First-principles data

## Ga4Al4P5As3 (Cm, #8), Sn(P) (site 2 of 5), substitution level 1/10
r²SCAN results
substitutional energy: 2.68 eV

## GaAl2N3 (Cm, #8), Pb(Al) (site 4 of 4), substitution level 1/12
LDA results
remark: doubtful: it includes the strain energy of another functional's geometry
substitutional energy: 6.48 eV

## IrPdGe (P4/nmm, #129), Al(Ge), substitution level 1/8
r²SCAN results
substitutional energy: -0.58 eV

## Li2MgBi (P4/mmm, #123), Sb(Bi), substitution level 1/8
PET-OMat-S (machine-learned potential) results
substitutional energy: -0.34 eV

## Ag3Pb3AuSb (Pmm2, #25), Zn(Sb), substitution level 1/4
PBEsol results
remark: doubtful
substitutional energy: 0.02 eV

## ordered Sn0.5Ge0.5O2 (P2/c, #13), N(O) (next to 1 Ge and 2 Sn), substitution level 1/16
r²SCAN results
substitutional energy: 4.42 eV

## Ti3HfCN3 (R3m, #160), Bi(Hf), substitution level 1/4
PET-OMat-S (machine-learned potential) results
substitutional energy: 7.94 eV

## BiSbTe2 (P3m1, #156), As(Sb) (site 1 of 3), substitution level 1/9
PBE+D3 results
remark: doubtful
substitutional energy: 0.11 eV